compound  system  theory  remark  result
bulk GaN (P63mc) in which chlorine occupies 2.78% of the nitrogen positions (impurity density 1.2×10²¹ cm⁻³)  periodically doped with neutral impurities, r2SCAN cell parameters from before doping, excluding SOC  HSE06 on r²SCAN geometries  not checked against measurements  Fermi level above the conduction band edge (undoped host with as many electrons in jellium) 1.899 eV
substitutionally Cl-doped Zn2SnO4 (P4122) (3.12% of O sites, 1.5×10²¹ cm⁻³)  periodic neutral doping, mixed 3 Zn / 1 Sn neighbour shell, cell fixed at the r2SCAN lattice of the undoped host, site symmetry 1, no SOC  HSE06 on r²SCAN geometries  not checked against measurements  Fermi level above the conduction band edge 1.418 eV
bulk ZnO (P63mc) in which cerium occupies 2.78% of the zinc positions (impurity density 1.2×10²¹ cm⁻³)  neutral dopant array, unrelaxed cell (undoped r2SCAN lattice), site symmetry m, SOC off  HSE06 on r²SCAN geometries  not checked against measurements; another form is close in energy, and other methods may prefer it  Fermi level above the conduction band edge (undoped host with as many electrons in jellium) 1.214 eV
AlSb (F-43m) with Te on 6.25% of the Sb sites (1.1×10²¹ cm⁻³)  periodic array of neutral dopants, at the undoped r2SCAN+rVV10 lattice, no spin-orbit coupling  TASK on r²SCAN geometries  not checked against measurements; the sampled k-points may miss some valleys  Fermi level above the conduction band edge (undoped host with as many electrons in jellium) 0.312 eV
Al-substituted ZnSe (F-43m, 3.12% Al occupancy on the Zn site, 6.9×10²⁰ cm⁻³)  periodically doped with neutral impurities, r2SCAN cell parameters from before doping, excluding SOC  LAK on r²SCAN geometries  not checked against measurements; the sampled k-points may miss some valleys  Fermi level above the conduction band edge (undoped host with as many electrons in jellium) 1.074 eV
cubic BN (F-43m) with O on 3.12% of the N sites (2.7×10²¹ cm⁻³)  periodic array of neutral dopants, at the undoped r2SCAN lattice, no spin-orbit coupling  TASK on r²SCAN geometries  not checked against measurements  Fermi level above the conduction band edge (undoped host with as many electrons in rigid bands) 0.785 eV; density of states at the Fermi level (undoped host with as many electrons in rigid bands) 5.5e+21 per eV per cm³
Te-substituted AlAs (F-43m, 1.56% Te occupancy on the As site, 3.4×10²⁰ cm⁻³)  periodically doped with neutral impurities, r2SCAN cell parameters from before doping, excluding SOC  TASK on r²SCAN geometries  not checked against measurements  Fermi level above the conduction band edge (undoped host with as many electrons in jellium) 0.233 eV
bulk ZnO (P63mc) in which bismuth occupies 6.25% of the zinc positions (impurity density 2.6×10²¹ cm⁻³)  periodically doped with neutral impurities, r2SCAN cell parameters from before doping, excluding SOC  HSE06 on r²SCAN geometries  not checked against measurements  Fermi level above the conduction band edge (undoped host with as many electrons in jellium) 1.854 eV
S-substituted InSb (F-43m, 3.12% S occupancy on the Sb site, 4.5×10²⁰ cm⁻³)  periodically repeated neutral impurity, at the pure host's r2SCAN+rVV10 lattice constants, SOC not included  TASK on r²SCAN geometries  not checked against measurements  Fermi level above the conduction band edge (undoped host with as many electrons in rigid bands) 0.994 eV; density of states at the Fermi level (undoped host with as many electrons in rigid bands) 2.8e+21 per eV per cm³
Si3Ge:Bi (P-4m2, [Bi] = 1.9×10²⁰ cm⁻³, 1.56% of Ge sites)  non-SOC calculation, ordered alloy host at its undoped r2SCAN lattice constants, periodic neutral impurity array  DFT (r2SCAN)  not checked against measurements; the sampled k-points may miss some valleys  Fermi level above the conduction band edge 0.236 eV
Si-substituted GaP (F-43m, 1.56% Si occupancy on the Ga site, 3.9×10²⁰ cm⁻³)  periodically doped with neutral impurities, r2SCAN cell parameters from before doping, excluding SOC  DFT (r2SCAN)  not checked against measurements; the sampled k-points may miss some valleys  Fermi level above the conduction band edge (undoped host with as many electrons in jellium) 0.141 eV
S-substituted InSb (F-43m, 6.25% S occupancy on the Sb site, 9.0×10²⁰ cm⁻³)  periodically repeated neutral impurity, at the pure host's r2SCAN+rVV10 lattice constants, SOC not included  DFT (r2SCAN)  not checked against measurements  Fermi level above the conduction band edge (undoped host with as many electrons in rigid bands) 1.082 eV; density of states at the Fermi level (undoped host with as many electrons in rigid bands) 4.1e+21 per eV per cm³